Relaxed structures from a DFT study of these cases:
- N on O's site with added H near the interface of amorphous HfO2 on amorphous In2O3
- N on O's site near the interface of amorphous HfO2 on amorphous In2O3

They can include metastable forms and reference structures, such as a clean host or a free molecule. Learned potentials proposed many of the starting structures, and made any amorphous part.

A periodic cell (HHf40In52NO157, charge +3, net moment 1 μB), relaxed in r2SCAN:
251
Lattice="11 0 0 0 11 0 0 0 26.2338" pbc="T T T"
O 10.869 9.501 0.002
Hf 7.718 8.149 0.203
Hf 5.64 5.44 0.312
O 9.522 7.171 0.269
O 5.823 9.476 0.272
O 10.972 4.562 0.385
In 1.817 5.66 0.468
O 3.926 6.394 0.496
In 9.808 0.242 0.64
O 1.029 0.827 0.591
O 7.698 0.909 0.746
O 2.683 3.663 0.997
O 2.751 9.648 1.135
In 4.285 8.26 1.321
In 5.696 0.341 1.399
In 0.713 2.901 1.424
O 3.744 1.258 1.597
O 6.52 7.167 1.616
O 8.656 9.373 1.656
O 9.867 1.98 1.944
In 10.724 8.306 1.864
In 7.884 2.845 2.023
O 1.482 7.156 2.032
O 5.573 4.59 2.106
In 2.088 0.133 2.463
O 6.059 2.006 2.671
In 4.166 3.062 2.673
O 0.901 4.662 2.916
O 0.189 10.132 3.085
O 8.159 4.665 3.173
O 1.29 1.897 3.332
O 4.283 7.444 3.35
In 7.493 9.21 3.324
O 5.605 10.172 3.273
In 6.279 6.045 3.448
In 10.098 5.356 3.607
In 2.348 6.382 3.721
O 10.007 7.471 3.739
In 10.233 1.414 3.991
O 8.2 1.939 4.096
O 3.445 4.505 4.127
O 7.1 7.618 4.503
O 2.654 10.517 4.538
In 6.297 0.933 4.593
In 1.548 3.548 4.636
O 4.261 2.005 4.658
In 4.232 9.026 4.801
O 10.361 3.397 4.937
In 0.758 9.507 5.023
O 7.883 10.388 4.989
In 8.07 3.712 5.246
O 2.239 7.981 5.225
O 6.272 5.089 5.399
O 1.212 5.547 5.519
In 8.889 7.526 5.616
O 9.155 5.503 5.67
O 10.68 0.406 5.771
In 4.707 3.713 5.808
In 3.152 0.872 6.133
O 6.6 2.477 6.196
O 5.089 10.763 6.187
O 1.776 2.539 6.456
O 10.381 8.796 6.541
O 4.63 7.963 6.629
In 8.988 10.474 6.706
In 10.712 4.691 6.834
In 2.493 6.657 6.907
O 4.037 5.215 7.15
In 5.91 6.343 7.157
O 7.601 7.921 7.243
O 4.133 2.372 7.549
In 0.3 1.518 7.598
O 1.85 10.861 7.647
O 9.782 3.007 7.76
In 5.752 9.393 7.798
In 5.956 1.421 7.87
O 7.424 10.882 8.071
O 1.356 5.01 8.17
O 9.691 5.814 8.43
In 2.857 3.688 8.546
O 1.703 7.646 8.555
In 0.475 9.296 8.592
O 10.102 10.918 8.558
O 7.046 5.189 8.674
O 4.723 10.914 9.038
In 8.143 7.1 9.122
O 5.93 7.778 9.154
O 1.491 2.126 9.376
In 8.978 4.008 9.449
In 2.706 0.332 9.592
In 0.454 6.272 9.617
O 6.43 2.322 9.706
O 3.974 4.841 9.922
O 10.048 8.076 9.857
In 8.566 0.214 9.992
H 3.759 7.438 10.144
In 5.915 4.294 10.211
O 1.471 9.873 10.43
O 9.339 2.094 10.602
O 10.626 4.688 10.691
O 6.839 10.209 10.765
In 5.527 0.838 10.942
In 0.397 2.757 11.141
O 3.879 7.577 11.101
In 5.893 8.389 11.135
O 7.752 4.414 11.309
O 7.692 7.255 11.312
O 3.565 0.988 11.398
O 1.408 6.591 11.634
O 2.183 3.746 11.766
In 3.312 5.49 11.84
In 9.537 8.296 11.864
O 9.135 10.361 11.905
In 1.999 8.606 11.951
O 6.806 1.308 12.491
In 8.325 2.709 12.465
N 5.299 4.435 12.529
O 0.857 1.438 12.809
In 0.206 5.384 12.948
In 2.922 2.222 12.98
O 10.21 3.601 12.995
In 7.722 5.771 12.98
O 4.851 3.284 13.11
O 5.864 8.953 13.127
O 0.192 8.91 13.167
O 9.545 6.751 13.294
In 7.319 10.451 13.288
O 3.198 9.028 13.537
In 10.443 10.89 13.459
O 3.83 6.035 13.928
O 9.215 1.543 14.04
O 7.394 3.839 14.25
O 1.505 3.976 14.292
O 6.416 6.407 14.487
O 3.651 1.098 14.574
O 8.897 9.468 14.559
Hf 0.123 2.586 14.653
Hf 4.693 8.131 14.693
Hf 5.415 4.478 14.797
O 0.705 6.42 14.768
In 2.338 10.466 14.817
Hf 10.507 8.04 15.145
O 6.936 0.43 15.164
O 0.522 0.485 15.198
Hf 2.407 5.537 15.481
O 1.269 8.847 15.648
Hf 7.992 2.271 15.653
O 9.728 3.618 15.714
O 3.644 3.935 15.825
O 6.372 8.628 15.774
O 3.989 9.786 15.996
O 9.147 6.546 16.145
Hf 4.981 0.696 16.178
O 5.961 2.675 16.202
O 3.456 7.214 16.204
Hf 7.18 6.949 16.504
Hf 8.105 10.112 16.502
O 9.174 0.872 16.602
O 0.956 2.439 16.596
O 5.801 5.398 16.653
O 10.041 9.295 16.862
Hf 9.401 4.779 17.294
O 1.809 5.09 17.345
Hf 2.338 8.522 17.343
Hf 0.143 0.789 17.434
O 8.077 3.257 17.527
O 6.296 10.808 17.495
O 3.699 1.204 17.599
Hf 2.606 3.151 17.638
O 7.84 8.407 17.779
O 1.56 10.403 17.834
Hf 6.283 4.032 18.004
O 0.717 7.497 18.05
O 7.679 5.672 18.244
O 4.432 3.501 18.51
O 10.648 4.496 18.747
Hf 9.997 8.644 18.848
O 8.54 10.399 18.793
O 1.533 1.689 18.934
O 10.111 1.599 19.042
O 3.226 9.064 19.123
Hf 6.605 9.712 19.129
Hf 1.247 5.856 19.343
O 5.861 7.869 19.334
Hf 2.964 0.168 19.362
O 3.176 6.316 19.532
O 2.16 3.915 19.602
O 9.064 7.251 19.898
O 4.981 10.71 19.927
Hf 0.262 2.959 20.127
O 6.16 4.494 20.068
Hf 7.16 6.437 20.228
O 10.552 9.961 20.241
Hf 8.963 0.632 20.425
Hf 4.125 3.689 20.504
Hf 4.052 7.716 20.483
O 7.223 1.82 20.588
O 0.501 7.481 20.564
O 3.716 1.724 20.735
O 7.225 10.262 21.043
O 0.316 4.942 21.145
O 1.974 10.763 21.185
O 9.599 2.515 21.344
O 8.462 5.154 21.265
Hf 5.644 0.801 21.538
O 5.489 6.691 21.479
Hf 0.877 9.122 21.722
Hf 7.478 3.513 21.827
Hf 9.924 6.553 21.823
O 1.119 2.486 21.962
O 3.218 4.727 21.955
O 7.813 7.6 21.997
O 2.797 8.098 22.01
O 5.392 2.875 22.139
O 9.334 0.145 22.371
O 10.03 8.544 22.619
O 4.267 10.962 22.733
Hf 2.473 1.078 22.817
Hf 8.065 9.575 22.878
Hf 1.338 4.459 22.988
O 0.699 6.494 23.142
O 6.472 4.817 23.172
Hf 10.234 1.801 23.293
Hf 6.467 6.838 23.369
O 6.795 0.354 23.512
O 8.219 2.821 23.532
Hf 4.457 4.404 23.595
O 6.164 8.868 23.62
O 0.813 0.616 23.809
O 3.005 2.83 23.798
O 1.176 9.061 23.808
O 9.271 6.289 23.886
O 4.55 6.45 23.921
O 10.776 3.675 23.973
Hf 2.63 7.328 23.975
O 2.499 5.237 24.493
Hf 5.025 10.321 24.53
Hf 10.48 7.888 24.67
O 8.589 9.021 24.788
O 3.125 0.431 24.87
O 3.536 8.911 24.934
O 9.352 1.152 25.036
Hf 7.417 1.784 25.092
In 9.396 4.733 25.294
O 6.901 6.573 25.389
O 4.983 3.87 25.487
O 5.473 1.129 25.588
O 1.283 7.379 25.581
Hf 1.777 10.089 25.564
In 3.529 2.246 25.866
O 7.79 3.653 26.202

A periodic cell (HHf40In52NO157, charge +3, net moment 1 μB), relaxed in r2SCAN:
251
Lattice="11 0 0 0 11 0 0 0 26.2338" pbc="T T T"
O 10.861 9.498 0
O 9.521 7.156 0.249
Hf 7.711 8.155 0.192
Hf 5.693 5.399 0.311
O 5.828 9.46 0.275
O 10.979 4.573 0.399
In 1.837 5.66 0.444
O 3.966 6.355 0.494
In 9.801 0.239 0.623
O 1.036 0.807 0.593
O 7.691 0.915 0.739
O 2.689 3.65 0.987
O 2.76 9.619 1.143
In 4.297 8.227 1.306
In 5.699 0.317 1.401
In 0.723 2.89 1.412
O 3.746 1.234 1.591
O 6.561 7.139 1.621
O 8.658 9.369 1.647
In 10.727 8.287 1.847
O 9.879 1.971 1.926
In 7.889 2.823 2.019
O 1.484 7.131 2.024
O 5.598 4.551 2.105
In 2.099 0.109 2.462
O 6.069 1.976 2.673
In 4.179 3.029 2.656
O 0.921 4.634 2.911
O 0.187 10.118 3.079
O 8.18 4.628 3.167
O 1.304 1.87 3.325
O 4.302 7.399 3.333
In 7.501 9.158 3.313
O 5.617 10.135 3.27
In 6.309 5.997 3.443
In 10.113 5.331 3.572
In 2.371 6.338 3.696
O 9.988 7.445 3.704
In 10.251 1.361 3.963
O 8.22 1.891 4.073
O 3.473 4.449 4.111
O 7.086 7.581 4.503
O 2.662 10.475 4.523
In 6.322 0.878 4.579
O 4.288 1.931 4.641
In 1.567 3.517 4.622
In 4.247 8.973 4.789
O 10.388 3.341 4.931
In 0.759 9.459 5.004
O 7.884 10.342 4.987
In 8.121 3.646 5.249
O 2.251 7.949 5.18
O 6.323 5.014 5.391
O 1.251 5.512 5.499
O 9.19 5.463 5.63
In 8.888 7.479 5.597
O 10.67 0.36 5.756
In 4.77 3.633 5.767
In 3.171 0.808 6.109
O 6.651 2.384 6.202
O 5.097 10.663 6.205
O 1.803 2.524 6.461
O 10.371 8.757 6.504
O 4.606 7.862 6.624
In 8.975 10.404 6.711
In 10.74 4.672 6.806
In 2.541 6.643 6.873
O 4.045 5.131 7.08
In 5.927 6.253 7.16
O 7.594 7.841 7.213
In 0.276 1.471 7.541
O 4.177 2.249 7.49
O 1.852 10.844 7.618
O 9.787 2.98 7.716
In 5.699 9.276 7.828
In 5.975 1.3 7.859
O 7.404 10.729 8.127
O 1.368 4.987 8.151
In 2.831 3.59 8.33
O 9.691 5.777 8.392
O 1.655 7.634 8.443
O 10.074 10.903 8.546
O 7.072 5.062 8.64
In 0.491 9.302 8.57
In 8.156 7.051 9.102
O 5.979 7.64 9.135
O 4.715 10.827 9.074
O 1.492 2.093 9.298
In 8.974 3.961 9.399
In 0.438 6.275 9.544
In 2.71 0.324 9.574
O 6.517 2.123 9.716
O 4.021 4.485 9.791
O 10.05 8.096 9.755
In 8.495 0.159 9.993
In 5.963 4.123 10.168
O 1.5 9.871 10.416
O 9.376 2.021 10.585
O 10.622 4.634 10.634
In 5.458 0.729 10.978
In 0.432 2.736 10.991
O 6.746 10.053 10.963
In 5.913 8.132 11.159
O 7.752 4.284 11.255
O 7.832 7.157 11.289
O 3.508 1.152 11.365
In 3.362 5.57 11.427
O 3.972 7.532 11.375
O 1.41 6.664 11.454
O 2.063 3.958 11.816
In 9.644 8.295 11.768
In 2.177 8.604 11.906
O 9.126 10.347 11.906
In 8.319 2.581 12.403
O 6.754 1.234 12.498
N 5.182 4.585 12.488
O 0.772 1.621 12.763
In 0.468 5.296 12.809
In 2.858 2.358 13.022
In 8.207 5.487 12.99
O 4.743 3.435 13.073
O 9.959 3.903 13.122
O 0.28 8.991 13.081
O 9.8 6.813 13.22
O 6.099 8.603 13.299
In 7.36 10.401 13.298
In 10.495 10.932 13.397
O 3.258 9.216 13.563
H 6.624 7.839 13.687
O 9.222 1.556 14.01
O 7.321 3.714 14.155
O 1.528 3.932 14.332
O 4.091 6.171 14.265
O 6.951 6.338 14.41
O 3.642 1.156 14.568
O 0.961 6.471 14.55
Hf 0.04 2.664 14.69
Hf 5.467 4.603 14.719
O 8.926 9.415 14.664
Hf 4.442 8.188 14.913
In 2.287 10.557 14.867
Hf 10.6 7.916 14.95
O 6.94 0.429 15.145
O 0.495 0.57 15.141
Hf 2.49 5.533 15.536
Hf 7.927 2.341 15.638
O 1.182 8.889 15.65
O 9.649 3.688 15.73
O 3.685 3.947 15.82
O 6.161 8.484 15.865
O 3.87 9.865 16.106
Hf 4.959 0.778 16.183
O 5.944 2.693 16.24
O 9.366 6.596 16.158
Hf 7.294 6.982 16.409
O 3.313 7.283 16.383
Hf 8.19 10.245 16.544
O 9.141 1.033 16.603
O 0.882 2.474 16.604
O 5.843 5.499 16.563
O 10.181 9.79 17.112
Hf 9.402 4.822 17.335
O 1.761 5.111 17.348
Hf 2.208 8.618 17.422
O 6.276 10.807 17.441
Hf 0.07 0.775 17.467
O 8.023 3.332 17.534
O 3.71 1.301 17.622
Hf 2.554 3.156 17.654
O 8.003 8.477 17.666
O 1.655 10.537 17.796
Hf 6.235 4.129 17.957
O 0.63 7.55 18.101
O 7.684 5.76 18.193
O 4.382 3.627 18.492
O 10.628 4.516 18.793
Hf 9.959 8.717 18.853
O 8.425 10.491 18.853
O 1.504 1.728 18.954
O 10.083 1.616 19.078
Hf 6.547 9.772 19.118
O 3.165 9.102 19.186
O 5.874 7.909 19.308
Hf 2.949 0.227 19.375
Hf 1.219 5.883 19.376
O 2.127 3.945 19.617
O 3.153 6.328 19.561
O 9.041 7.291 19.908
O 4.965 10.786 19.898
O 6.16 4.544 20.032
Hf 0.24 2.982 20.15
Hf 7.157 6.479 20.212
O 10.525 9.998 20.256
Hf 8.912 0.682 20.459
Hf 4.107 3.753 20.492
Hf 4.042 7.737 20.483
O 7.195 1.865 20.61
O 0.5 7.496 20.608
O 3.705 1.784 20.729
O 7.155 10.296 21.075
O 0.3 4.971 21.171
O 1.954 10.81 21.192
O 8.445 5.192 21.263
O 9.57 2.561 21.366
Hf 5.614 0.851 21.541
O 5.489 6.722 21.464
Hf 0.868 9.156 21.726
Hf 7.465 3.556 21.835
Hf 9.903 6.589 21.829
O 1.093 2.516 21.985
O 3.193 4.755 21.965
O 7.801 7.638 22.004
O 2.799 8.127 22.009
O 5.373 2.929 22.135
O 9.302 0.179 22.392
O 10.023 8.579 22.626
O 4.25 10.989 22.73
Hf 2.442 1.099 22.833
Hf 8.043 9.602 22.883
Hf 1.316 4.483 23.005
O 6.461 4.846 23.178
O 0.683 6.519 23.173
Hf 10.212 1.838 23.308
Hf 6.455 6.862 23.362
O 6.774 0.386 23.534
O 8.19 2.848 23.54
Hf 4.444 4.422 23.593
O 6.155 8.89 23.633
O 0.782 0.642 23.813
O 2.994 2.846 23.806
O 1.18 9.087 23.804
O 9.256 6.313 23.882
O 4.534 6.472 23.894
O 10.754 3.709 23.995
Hf 2.628 7.348 23.966
O 2.493 5.256 24.505
Hf 5.012 10.34 24.525
Hf 10.481 7.904 24.662
O 8.587 9.042 24.792
O 3.105 0.43 24.868
O 3.543 8.915 24.938
O 9.335 1.193 25.048
Hf 7.393 1.807 25.093
In 9.389 4.786 25.327
O 6.893 6.586 25.378
O 4.994 3.86 25.472
O 5.457 1.129 25.605
O 1.297 7.417 25.589
Hf 1.78 10.073 25.584
In 3.529 2.241 25.861
O 7.759 3.703 26.219

A periodic cell (HHf40In52NO157, charge +4, net moment 2 μB), relaxed in r2SCAN:
251
Lattice="11 0 0 0 11 0 0 0 26.2338" pbc="T T T"
O 10.863 9.503 0.014
Hf 7.711 8.175 0.207
Hf 5.669 5.413 0.321
O 9.517 7.167 0.265
O 5.83 9.474 0.277
O 10.98 4.578 0.411
In 1.83 5.673 0.463
O 3.954 6.377 0.517
In 9.801 0.243 0.629
O 1.04 0.806 0.601
O 7.689 0.917 0.745
O 2.688 3.659 0.995
O 2.771 9.614 1.161
In 5.696 0.323 1.406
In 0.724 2.891 1.416
In 4.323 8.238 1.352
O 3.742 1.235 1.595
O 6.543 7.183 1.654
O 8.651 9.374 1.665
O 9.881 1.975 1.925
In 10.71 8.293 1.864
In 7.889 2.819 2.023
O 1.46 7.133 2.047
O 5.588 4.553 2.104
In 2.101 0.105 2.474
O 6.063 1.981 2.681
In 4.171 3.025 2.661
O 0.911 4.637 2.924
O 0.174 10.127 3.083
O 8.173 4.623 3.167
O 1.302 1.865 3.328
In 7.47 9.118 3.312
O 5.594 10.116 3.262
In 6.306 5.98 3.448
O 4.288 7.383 3.367
In 10.1 5.337 3.573
In 2.36 6.328 3.709
O 9.964 7.453 3.725
In 10.249 1.342 3.954
O 8.219 1.871 4.068
O 3.464 4.429 4.12
O 7.053 7.559 4.534
O 2.641 10.45 4.529
In 6.315 0.855 4.566
O 4.274 1.895 4.642
In 1.555 3.507 4.623
In 4.229 8.956 4.818
O 10.38 3.325 4.938
In 0.731 9.433 5
O 7.861 10.319 4.974
In 8.118 3.619 5.248
O 2.226 7.935 5.199
O 6.311 4.971 5.375
O 1.246 5.494 5.519
O 9.174 5.45 5.627
In 8.857 7.464 5.621
O 10.656 0.342 5.752
In 4.763 3.592 5.765
In 3.154 0.777 6.108
O 6.642 2.347 6.2
O 5.074 10.62 6.225
O 1.789 2.51 6.467
O 10.338 8.742 6.517
O 4.567 7.829 6.66
In 8.953 10.401 6.693
In 10.723 4.66 6.799
In 2.525 6.632 6.889
O 4.024 5.096 7.071
In 5.913 6.221 7.106
O 7.527 7.786 7.229
In 0.252 1.448 7.533
O 4.168 2.209 7.499
O 1.827 10.832 7.621
O 9.775 2.965 7.706
In 5.949 1.211 7.82
In 5.678 9.212 7.881
O 7.383 10.663 8.103
O 1.342 4.983 8.178
In 2.78 3.548 8.269
O 9.636 5.764 8.383
O 1.625 7.623 8.462
O 10.048 10.895 8.54
O 7.064 5.014 8.566
In 0.462 9.297 8.565
In 8.092 7.021 9.124
O 4.672 10.773 9.084
O 5.945 7.584 9.214
O 1.461 2.08 9.297
In 8.964 3.923 9.383
In 0.347 6.286 9.518
In 2.685 0.321 9.573
O 6.518 2.024 9.684
O 4.005 4.415 9.742
O 9.978 8.107 9.753
In 8.474 0.099 9.987
In 5.959 4.018 10
O 1.459 9.88 10.417
O 9.356 1.973 10.585
O 10.587 4.618 10.627
O 6.767 10.005 10.867
In 5.452 0.644 10.967
In 0.395 2.719 10.983
O 7.688 4.2 11.213
In 3.209 5.618 11.185
In 5.896 8.109 11.243
O 7.819 7.078 11.329
O 3.517 1.182 11.351
O 1.323 6.682 11.416
O 3.92 7.5 11.425
O 2.058 3.964 11.794
In 9.598 8.284 11.776
In 2.122 8.614 11.906
O 9.064 10.328 11.97
N 5.075 4.508 12.227
In 8.268 2.507 12.376
O 6.697 1.17 12.531
O 0.746 1.623 12.764
In 0.468 5.281 12.804
In 8.26 5.418 12.909
In 2.816 2.338 13.002
O 4.774 3.537 12.971
O 9.931 3.895 13.094
O 0.238 8.983 13.081
O 9.81 6.787 13.22
O 5.997 8.658 13.295
In 7.287 10.325 13.361
In 10.448 10.919 13.437
O 3.179 9.219 13.563
H 6.753 7.23 13.938
O 9.208 1.585 14.017
O 7.253 3.752 14.147
O 1.538 3.93 14.315
O 4.23 6.094 14.328
O 7.051 6.386 14.37
O 1.003 6.478 14.522
O 3.647 1.201 14.559
Hf 0.04 2.668 14.696
O 8.953 9.418 14.744
Hf 4.499 8.212 14.814
Hf 5.423 4.501 14.935
Hf 10.604 7.905 14.925
In 2.287 10.581 14.879
O 0.494 0.591 15.141
O 6.968 0.459 15.188
Hf 2.503 5.562 15.529
Hf 7.945 2.361 15.63
O 9.643 3.721 15.707
O 1.14 8.914 15.654
O 3.683 3.914 15.825
O 6.168 8.43 15.882
O 3.931 9.894 16.039
Hf 4.972 0.755 16.193
O 5.953 2.737 16.238
O 9.377 6.598 16.176
O 3.296 7.322 16.306
Hf 7.353 7.035 16.522
O 9.181 1.085 16.602
O 0.896 2.507 16.605
O 5.932 5.482 16.602
Hf 8.239 10.3 16.604
O 10.215 9.863 17.213
Hf 9.427 4.819 17.345
O 1.81 5.127 17.34
Hf 2.216 8.629 17.396
Hf 0.102 0.799 17.495
O 6.28 10.798 17.457
O 3.752 1.326 17.634
O 8.053 3.325 17.552
Hf 2.567 3.155 17.681
O 8.054 8.505 17.707
O 1.724 10.573 17.742
Hf 6.303 4.132 18.058
O 0.656 7.558 18.099
O 7.728 5.765 18.253
O 4.41 3.679 18.49
O 10.668 4.533 18.785
Hf 10.024 8.726 18.918
O 8.413 10.548 18.868
O 1.524 1.734 18.96
O 10.102 1.642 19.094
Hf 6.559 9.783 19.15
O 3.17 9.11 19.162
O 5.897 7.907 19.297
Hf 2.972 0.228 19.383
Hf 1.244 5.905 19.387
O 2.145 3.956 19.622
O 3.172 6.345 19.578
O 4.969 10.765 19.934
O 9.025 7.352 19.954
O 6.171 4.567 20.087
Hf 0.254 3.002 20.169
Hf 7.165 6.517 20.281
O 10.546 10.045 20.288
Hf 8.92 0.712 20.475
Hf 4.115 3.764 20.504
Hf 4.048 7.772 20.488
O 7.197 1.893 20.613
O 0.486 7.544 20.587
O 3.734 1.796 20.714
O 7.169 10.309 21.094
O 0.321 4.999 21.167
O 1.978 10.821 21.194
O 8.473 5.205 21.272
O 9.58 2.585 21.38
O 5.487 6.785 21.493
Hf 5.63 0.863 21.57
Hf 0.883 9.181 21.756
Hf 7.477 3.577 21.857
Hf 9.914 6.608 21.853
O 1.114 2.537 21.986
O 3.207 4.769 21.972
O 7.808 7.639 22.049
O 2.796 8.144 22.011
O 5.379 2.938 22.16
O 9.298 0.204 22.408
O 10.028 8.601 22.643
O 4.252 0.009 22.743
Hf 2.447 1.114 22.846
Hf 8.052 9.624 22.905
Hf 1.327 4.499 23.015
O 6.465 4.878 23.17
O 0.7 6.543 23.161
Hf 10.214 1.855 23.325
Hf 6.445 6.89 23.406
O 6.773 0.411 23.535
O 8.196 2.871 23.56
Hf 4.451 4.431 23.602
O 6.16 8.915 23.65
O 0.78 0.651 23.8
O 2.998 2.86 23.816
O 1.187 9.1 23.824
O 9.279 6.327 23.903
O 4.534 6.481 23.922
O 10.763 3.727 23.999
Hf 2.629 7.361 23.98
O 2.494 5.268 24.514
Hf 5.007 10.354 24.541
Hf 10.483 7.922 24.683
O 8.589 9.06 24.812
O 3.097 0.441 24.879
O 3.546 8.928 24.941
O 9.337 1.205 25.058
Hf 7.394 1.823 25.109
In 9.391 4.795 25.343
O 6.896 6.592 25.409
O 4.997 3.871 25.479
O 5.455 1.144 25.612
O 1.298 7.423 25.598
Hf 1.79 10.074 25.612
In 3.527 2.251 25.871
O 7.766 3.703 26.226

A periodic cell (HHf40In52NO157, charge +2), relaxed in r2SCAN:
251
Lattice="11 0 0 0 11 0 0 0 26.2338" pbc="T T T"
O 10.859 9.496 0.01
Hf 7.703 8.166 0.194
Hf 5.662 5.422 0.324
O 9.51 7.155 0.25
O 5.833 9.475 0.263
O 10.983 4.571 0.39
In 1.827 5.671 0.46
O 3.948 6.39 0.511
In 9.802 0.241 0.633
O 1.032 0.8 0.607
O 7.688 0.916 0.746
O 2.683 3.659 0.994
O 2.775 9.611 1.161
In 5.694 0.328 1.406
In 0.716 2.895 1.427
In 4.337 8.244 1.368
O 3.734 1.237 1.596
O 6.53 7.177 1.643
O 8.653 9.371 1.645
O 9.87 1.975 1.933
In 10.703 8.287 1.868
In 7.881 2.831 2.032
O 1.454 7.125 2.045
O 5.578 4.572 2.114
In 2.094 0.104 2.48
O 6.057 1.987 2.676
In 4.168 3.03 2.665
O 0.896 4.622 2.911
O 0.178 10.109 3.082
O 8.158 4.636 3.178
O 5.604 10.119 3.233
O 1.289 1.866 3.331
In 7.489 9.143 3.308
O 4.287 7.391 3.374
In 6.288 5.997 3.478
In 10.099 5.332 3.6
In 2.352 6.339 3.715
O 9.931 7.442 3.705
In 10.231 1.368 3.974
O 8.2 1.9 4.078
O 3.452 4.445 4.11
O 7.052 7.592 4.522
O 2.644 10.468 4.527
In 6.3 0.863 4.589
O 4.272 1.924 4.636
In 1.551 3.512 4.633
In 4.236 8.959 4.842
O 10.367 3.344 4.932
In 0.745 9.468 5.021
O 7.881 10.351 4.956
O 2.231 7.949 5.199
In 8.091 3.646 5.267
O 6.305 5.016 5.428
O 1.211 5.516 5.483
O 9.167 5.459 5.64
In 8.845 7.471 5.626
O 10.651 0.358 5.755
In 4.753 3.623 5.771
In 3.165 0.795 6.121
O 6.629 2.37 6.208
O 5.07 10.615 6.163
O 1.783 2.505 6.459
O 10.344 8.752 6.495
O 4.579 7.846 6.679
In 8.949 10.404 6.699
In 10.713 4.658 6.813
In 2.507 6.631 6.885
O 3.994 5.116 7.049
O 7.573 7.848 7.246
In 5.859 6.218 7.268
O 4.159 2.244 7.478
In 0.266 1.453 7.554
O 1.83 10.821 7.611
O 9.756 2.951 7.702
In 5.967 1.343 7.911
In 5.707 9.273 7.864
O 1.344 4.971 8.127
O 7.381 10.762 8.076
In 2.822 3.586 8.359
O 9.664 5.755 8.398
O 1.615 7.615 8.449
O 10.051 10.876 8.538
In 0.457 9.28 8.574
O 7.029 5.036 8.711
O 4.692 10.838 9.041
In 8.123 7.016 9.129
O 5.96 7.617 9.168
O 1.484 2.07 9.301
In 8.96 3.918 9.395
In 2.695 0.297 9.578
In 0.424 6.239 9.553
O 4.011 4.554 9.731
O 6.479 2.13 9.775
O 10.02 8.074 9.763
In 8.486 0.09 10.002
In 5.933 4.125 10.327
O 1.45 9.868 10.413
O 9.396 1.931 10.596
O 10.628 4.584 10.609
O 6.763 10.023 10.78
In 5.464 0.678 10.999
In 0.425 2.692 11.019
O 7.86 4.196 11.236
In 5.893 8.14 11.21
O 7.816 7.111 11.314
O 3.929 7.566 11.327
O 3.505 1.079 11.379
In 3.395 5.554 11.458
O 1.402 6.639 11.453
O 2.049 3.915 11.794
In 9.618 8.264 11.774
In 2.156 8.591 11.885
O 9.07 10.292 11.974
In 8.312 2.496 12.393
N 5.159 4.622 12.36
O 6.78 1.119 12.522
O 0.793 1.577 12.798
In 0.515 5.258 12.807
In 8.278 5.408 12.909
In 2.911 2.366 13.012
O 4.799 3.319 13.023
O 10.009 3.848 13.107
O 0.248 8.97 13.088
O 9.829 6.76 13.206
O 5.977 8.696 13.271
In 7.316 10.3 13.391
In 10.472 10.916 13.419
O 3.167 9.224 13.572
H 6.732 7.291 13.828
O 9.223 1.557 14.035
O 7.346 3.776 14.159
O 1.55 3.941 14.345
O 4.129 6.244 14.281
O 7.02 6.444 14.272
O 1.003 6.472 14.542
O 3.64 1.167 14.608
Hf 5.396 4.587 14.556
Hf 0.066 2.662 14.683
O 8.939 9.388 14.749
Hf 4.483 8.248 14.831
Hf 10.62 7.89 14.913
In 2.272 10.581 14.878
O 6.96 0.438 15.194
O 0.469 0.565 15.173
Hf 2.533 5.576 15.547
Hf 7.936 2.358 15.634
O 9.672 3.695 15.733
O 1.145 8.901 15.667
O 3.733 3.985 15.768
O 6.197 8.483 15.851
O 9.366 6.585 16.141
O 3.878 9.876 16.095
Hf 4.971 0.776 16.194
O 5.963 2.66 16.274
O 5.974 5.468 16.416
Hf 7.338 7.024 16.432
O 3.341 7.317 16.384
O 9.145 1.064 16.63
O 0.905 2.486 16.607
Hf 8.21 10.273 16.595
O 10.198 9.843 17.202
Hf 9.404 4.82 17.332
O 1.802 5.122 17.356
Hf 2.227 8.635 17.397
Hf 0.083 0.788 17.478
O 8.031 3.348 17.543
O 6.264 10.773 17.468
O 3.738 1.325 17.652
Hf 2.555 3.157 17.663
O 8.031 8.479 17.707
O 1.694 10.567 17.776
Hf 6.226 4.152 17.883
O 0.651 7.553 18.105
O 7.671 5.782 18.192
O 4.373 3.704 18.466
O 10.642 4.526 18.787
Hf 9.999 8.713 18.892
O 8.41 10.513 18.881
O 1.508 1.736 18.964
O 10.09 1.627 19.096
Hf 6.55 9.764 19.144
O 3.147 9.097 19.195
O 5.87 7.9 19.31
Hf 2.958 0.232 19.373
Hf 1.232 5.893 19.37
O 2.129 3.948 19.621
O 3.168 6.313 19.601
O 9.043 7.288 19.923
O 4.955 10.756 19.928
O 6.169 4.544 20.014
Hf 0.243 2.996 20.157
Hf 7.155 6.469 20.211
O 10.533 10.016 20.286
Hf 8.915 0.695 20.472
Hf 4.123 3.784 20.477
Hf 4.045 7.749 20.491
O 7.196 1.869 20.626
O 0.494 7.523 20.602
O 3.741 1.805 20.693
O 7.149 10.305 21.099
O 0.305 4.991 21.17
O 1.966 10.826 21.204
O 8.445 5.2 21.277
O 9.571 2.579 21.377
Hf 5.607 0.863 21.542
O 5.491 6.723 21.474
Hf 0.877 9.171 21.742
Hf 7.463 3.562 21.84
Hf 9.9 6.604 21.834
O 1.1 2.53 21.99
O 3.195 4.751 21.972
O 7.801 7.649 22.013
O 2.801 8.135 22.021
O 5.372 2.944 22.141
O 9.297 0.194 22.407
O 10.025 8.592 22.637
O 4.25 0.019 22.747
Hf 2.434 1.109 22.851
Hf 8.038 9.614 22.894
Hf 1.316 4.499 23.007
O 6.466 4.852 23.19
O 0.683 6.534 23.174
Hf 10.205 1.854 23.318
Hf 6.46 6.867 23.369
O 8.184 2.848 23.546
O 6.777 0.387 23.558
Hf 4.446 4.425 23.596
O 6.15 8.893 23.64
O 0.773 0.656 23.817
O 2.996 2.851 23.821
O 1.182 9.099 23.818
O 9.25 6.327 23.888
O 4.537 6.475 23.904
O 10.746 3.729 23.989
Hf 2.632 7.356 23.978
O 2.49 5.265 24.51
Hf 5.012 10.349 24.536
Hf 10.479 7.916 24.671
O 8.585 9.053 24.803
O 3.095 0.431 24.886
O 3.545 8.924 24.935
O 9.339 1.207 25.062
Hf 7.394 1.814 25.107
In 9.382 4.802 25.338
O 6.885 6.59 25.395
O 4.983 3.878 25.484
O 5.45 1.147 25.612
O 1.298 7.427 25.597
Hf 1.789 10.061 25.613
In 3.523 2.248 25.873
O 7.764 3.702 26.226
